Calculated properties

a search for surface states (r²SCAN) run on trigonal CaZn2N2 (P-3m1) (remark: may differ on a face or cut of like energy) finished: calculated energy depth to which empty surface states extend into the bandgap = 0.00 eV, calculated extension of filled surface states into the gap from the valence band edge = 0.06 eV, calculated energy range of the band gap covered by surface states = 0.06 eV
a search for surface states (r²SCAN) run on mullite-type Bi2Al4O9 (remark: may differ on a face or cut of like energy) finished: calculated energy depth to which empty surface states extend into the bandgap = 0.00 eV, calculated extension of filled surface states into the gap from the valence band edge = 0.00 eV, calculated energy range of the band gap covered by surface states = 0.00 eV
a search for surface states (r²SCAN) run on monoclinic BaCdP (C2/m) finished: calculated energy depth to which empty surface states extend into the bandgap = 0.00 eV, calculated extension of filled surface states into the gap from the valence band edge = 0.02 eV, calculated energy range of the band gap covered by surface states = 0.02 eV
a search for surface states (r²SCAN) run on orthorhombic BaTe2O6 (Cmcm) finished: calculated energy depth to which empty surface states extend into the bandgap = 0.00 eV, calculated extension of filled surface states into the gap from the valence band edge = 0.00 eV, calculated energy range of the band gap covered by surface states = 0.00 eV
a search for surface states (r²SCAN+rVV10) run on tetragonal Ca3SnSe4 (P4/mmm) (remark: may differ on a face or cut of like energy) finished: calculated energy depth to which empty surface states extend into the bandgap = 0.00 eV, calculated extension of filled surface states into the gap from the valence band edge = 0.28 eV, calculated energy range of the band gap covered by surface states = 0.28 eV
a search for surface states (r²SCAN) run on Mg3SbN (Pm-3m) (remark: may differ on a face or cut of like energy) finished: calculated energy depth to which empty surface states extend into the bandgap = 0.02 eV, calculated extension of filled surface states into the gap from the valence band edge = 0.00 eV, calculated energy range of the band gap covered by surface states = 0.02 eV
a search for surface states (r²SCAN) run on monoclinic InGa3N4 (Cm) (remark: may differ on a face or cut of like energy) finished: calculated energy depth to which empty surface states extend into the bandgap = 0.22 eV, calculated extension of filled surface states into the gap from the valence band edge = 0.48 eV, calculated energy range of the band gap covered by surface states = 0.70 eV
a search for surface states (r²SCAN) run on monoclinic RuSbS (P21/c) (remark: may differ on a face or cut of like energy) finished: calculated energy depth to which empty surface states extend into the bandgap = 0.35 eV, calculated extension of filled surface states into the gap from the valence band edge = 0.43 eV, calculated energy range of the band gap covered by surface states = 0.78 eV
a search for surface states (r²SCAN) run on lakargiite (calcium zirconium trioxide) (remark: may differ on a face or cut of like energy) finished: calculated energy depth to which empty surface states extend into the bandgap = 0.36 eV, calculated extension of filled surface states into the gap from the valence band edge = 0.64 eV, calculated energy range of the band gap covered by surface states = 1.01 eV
a search for surface states (r²SCAN+rVV10) run on tetragonal InAlSb2 (P-4m2) (remark: may differ on a face or cut of like energy) finished: calculated energy depth to which empty surface states extend into the bandgap = 0.23 eV, calculated extension of filled surface states into the gap from the valence band edge = 0.00 eV, calculated energy range of the band gap covered by surface states = 0.23 eV
a search for surface states (r²SCAN) run on trigonal Ti2SnO6 (P-31m) (remark: may differ on a face or cut of like energy) finished: calculated energy depth to which empty surface states extend into the bandgap = 0.00 eV, calculated extension of filled surface states into the gap from the valence band edge = 0.00 eV, calculated energy range of the band gap covered by surface states = 0.00 eV
a search for surface states (r²SCAN+rVV10) run on tetragonal CuAl3P2Se2 (P-4m2) finished: calculated energy depth to which empty surface states extend into the bandgap = 0.01 eV, calculated extension of filled surface states into the gap from the valence band edge = 0.00 eV, calculated energy range of the band gap covered by surface states = 0.01 eV
a search for surface states (r²SCAN+rVV10) run on tetragonal MgCd4Te5 (I-4m2) (remark: may differ on a face or cut of like energy) finished: calculated energy depth to which empty surface states extend into the bandgap = 0.00 eV, calculated extension of filled surface states into the gap from the valence band edge = 0.01 eV, calculated energy range of the band gap covered by surface states = 0.01 eV
a search for surface states (r²SCAN) run on triclinic Ag2InAlSeS3 (P1) (remark: may differ on a face or cut of like energy) finished: calculated energy depth to which empty surface states extend into the bandgap = 0.00 eV, calculated extension of filled surface states into the gap from the valence band edge = 0.00 eV, calculated energy range of the band gap covered by surface states = 0.00 eV
a search for surface states (r²SCAN) run on monoclinic Cu3In2GaSe6 (C2) (remark: may differ on a face or cut of like energy) finished: calculated energy depth to which empty surface states extend into the bandgap = 0.00 eV, calculated extension of filled surface states into the gap from the valence band edge = 0.00 eV, calculated energy range of the band gap covered by surface states = 0.00 eV
a search for surface states (r²SCAN) run on orthorhombic Y2HfO5 (Cmcm) (remark: may differ on a face or cut of like energy) finished: calculated energy depth to which empty surface states extend into the bandgap = 0.07 eV, calculated extension of filled surface states into the gap from the valence band edge = 0.31 eV, calculated energy range of the band gap covered by surface states = 0.38 eV
a search for surface states (r²SCAN) run on monoclinic Ba2UO5 (C2/c) (remark: may differ on a face or cut of like energy) finished: calculated energy depth to which empty surface states extend into the bandgap = 0.00 eV, calculated extension of filled surface states into the gap from the valence band edge = 0.06 eV, calculated energy range of the band gap covered by surface states = 0.06 eV
a search for surface states (r²SCAN) run on tetragonal Cu2InGaTe4 (I-4) (remark: may differ on a face or cut of like energy) finished: calculated energy depth to which empty surface states extend into the bandgap = 0.00 eV, calculated extension of filled surface states into the gap from the valence band edge = 0.00 eV, calculated energy range of the band gap covered by surface states = 0.00 eV
a search for surface states (r²SCAN) run on orthorhombic Cd2BeO3 (Cmc21) (remark: may differ on a face or cut of like energy) finished: calculated energy depth to which empty surface states extend into the bandgap = 0.00 eV, calculated extension of filled surface states into the gap from the valence band edge = 0.04 eV, calculated energy range of the band gap covered by surface states = 0.04 eV
a search for surface states (r²SCAN+rVV10) run on chalcopyrite silver gallium ditelluride (remark: may differ on a face or cut of like energy) finished: calculated energy depth to which empty surface states extend into the bandgap = 0.00 eV, calculated extension of filled surface states into the gap from the valence band edge = 0.00 eV, calculated energy range of the band gap covered by surface states = 0.00 eV
a search for surface states (r²SCAN) run on orthorhombic BaSn2O5 (Cmce) (remark: the crystal distorts in a learned potential) finished: calculated energy depth to which empty surface states extend into the bandgap = 0.00 eV, calculated extension of filled surface states into the gap from the valence band edge = 0.03 eV, calculated energy range of the band gap covered by surface states = 0.03 eV
a search for surface states (r²SCAN) run on orthorhombic MgSn2O5 (Cmcm) finished: calculated energy depth to which empty surface states extend into the bandgap = 0.00 eV, calculated extension of filled surface states into the gap from the valence band edge = 0.07 eV, calculated energy range of the band gap covered by surface states = 0.07 eV
a search for surface states (r²SCAN) run on orthorhombic ZnBe2Te3 (Imm2) (remark: may differ on a face or cut of like energy) finished: calculated energy depth to which empty surface states extend into the bandgap = 0.27 eV, calculated extension of filled surface states into the gap from the valence band edge = 0.00 eV, calculated energy range of the band gap covered by surface states = 0.27 eV
a search for surface states (r²SCAN) run on trigonal Ga4Al2O9 (P-3c1) finished: calculated energy depth to which empty surface states extend into the bandgap = 0.25 eV, calculated extension of filled surface states into the gap from the valence band edge = 0.01 eV, calculated energy range of the band gap covered by surface states = 0.25 eV
a search for surface states (r²SCAN) run on orthorhombic SrGe2O5 (Cmce) finished: calculated energy depth to which empty surface states extend into the bandgap = 0.00 eV, calculated extension of filled surface states into the gap from the valence band edge = 0.00 eV, calculated energy range of the band gap covered by surface states = 0.00 eV
a search for surface states (r²SCAN) run on olivine-type cadmium orthogermanate (Pnma) (remark: may differ on a face or cut of like energy) finished: calculated energy depth to which empty surface states extend into the bandgap = 0.00 eV, calculated extension of filled surface states into the gap from the valence band edge = 0.09 eV, calculated energy range of the band gap covered by surface states = 0.09 eV
a search for surface states (r²SCAN) run on sillenite bismuth silicon oxide (remark: may differ on a face or cut of like energy) finished: calculated energy depth to which empty surface states extend into the bandgap = 0.01 eV, calculated extension of filled surface states into the gap from the valence band edge = 0.11 eV, calculated energy range of the band gap covered by surface states = 0.12 eV
a search for surface states (r²SCAN+rVV10) run on rhombohedral CdGa4As4S (R3m) (remark: may differ on a face or cut of like energy) finished: calculated energy depth to which empty surface states extend into the bandgap = 0.00 eV, calculated extension of filled surface states into the gap from the valence band edge = 0.05 eV, calculated energy range of the band gap covered by surface states = 0.05 eV
a search for surface states (r²SCAN+rVV10) run on monoclinic Ca2P2Se6 (P21/c) (remark: may differ on a face or cut of like energy) finished: calculated energy depth to which empty surface states extend into the bandgap = 0.00 eV, calculated extension of filled surface states into the gap from the valence band edge = 0.02 eV, calculated energy range of the band gap covered by surface states = 0.02 eV
a search for surface states (r²SCAN) run on double perovskite Ba2YSbO6 finished: calculated energy depth to which empty surface states extend into the bandgap = 1.87 eV, calculated extension of filled surface states into the gap from the valence band edge = 0.44 eV, calculated energy range of the band gap covered by surface states = 2.30 eV
a search for surface states (r²SCAN) run on orthorhombic ZnSiN2 (Pna21) (remark: may differ on a face or cut of like energy) finished: calculated energy depth to which empty surface states extend into the bandgap = 0.59 eV, calculated extension of filled surface states into the gap from the valence band edge = 0.79 eV, calculated energy range of the band gap covered by surface states = 1.37 eV
a search for surface states (r²SCAN) run on triclinic Ca4HfN4 (P-1) finished: calculated energy depth to which empty surface states extend into the bandgap = 0.52 eV, calculated extension of filled surface states into the gap from the valence band edge = 0.03 eV, calculated energy range of the band gap covered by surface states = 0.56 eV